DFT results

NiSi₂ with an amorphous structure, melt-and-quench method
functional: DFT-PBEsol
remark: a learned potential made the glass
mass density (ρm): 4.65 g/cm³
volume change from the Fm-3m crystal with as many atoms (uncertain by 0.5 points or more): 4.7 %

B-doped wurtzite AlN with B on 16.7% of cation sites, (0001)-oriented film at -2% biaxial strain, single Al₄₀B₈N₄₈ special quasirandom structure
functional: r2SCAN+rVV10
density (ρ): 3.424 g/cm³
effective polar-mode frequency perpendicular to the c-axis: 709 cm^-1
effective polar phonon frequency for E ∥ c: 536 cm^-1

Ti in P63/mmc, randomly placed interstitial H atoms, 6.2 per 100 lattice sites
functional: DFT-PBEsol
D_calc: 4.73 g/cm³
relative volume difference from the pristine crystal with the same number of sites (uncertain by 0.5 percentage points or more): 0.5 %

wurtzite AlN co-doped with Li (8.33% of cation sites) and V (8.33% of cation sites), cell and ions relaxed to zero stress, single Al₄₀Li₄V₄N₄₈ SQS cell
functional: r2SCAN+rVV10
remark: only r2SCAN+rVV10 found the lowest electronic state
density (ρ): 3.264 g/cm³

ZrO₂:Co (6.25 cat%) in the monoclinic P21/c phase with compensating V_O on 3.12% of sites, cell and ions relaxed to zero stress, single Zr₃₀Co₂O₆₂ SQS cell
functional: r2SCAN+rVV10
density (ρ): 5.711 g/cm³
effective polar-mode frequency: 347 cm^-1

W₄Cl₁₆S₄ in the solid state, crystal of discrete molecules packed in P21/c, 2 f.u. in the primitive cell
functional: rev-vdW-DF2
mass per unit volume: 3.857 g/cm³
length of the unique-axis lattice vector: 12.401 Å
lowest optical phonon frequency at q = 0: 29 cm^-1

Rh in Fm3̄m, no. 225, randomly distributed substitutional P on Rh sites, 12.0 defects per 100 lattice sites
functional: DFT-PBEsol
remark: many defects may have changed form on relaxing
D_calc: 11.7 g/cm³
relative volume difference from the pristine crystal with the same number of sites (uncertain by 0.5 percentage points or more): -0.1 %

ZrO₂ in space group Pca2₁ (No. 29), (111) growth plane, -3% biaxial strain
functional: r2SCAN+rVV10
density (ρ): 6.254 g/cm³
effective polar-mode frequency: 323 cm^-1